low-density amorphous InGaZnO₄ (4.75 g/cm³), In atom (with a share of the trapped electrons; neighbours O at 2.08, 2.11, 2.14 and 2.15 Å; nearest metal In at 2.96 Å; 1.88 Å from the defect) at an O vacancy (charge 0; the missing O was bonded to 3 In; nearest metals In at 1.7 Å, In at 1.9 Å, In at 2.0 Å, Zn at 3.1 Å and Zn at 3.4 Å) by r²SCAN (remark: a learned potential made the glass) → number of s electrons gained within the atom's sphere on introducing the defect 0.05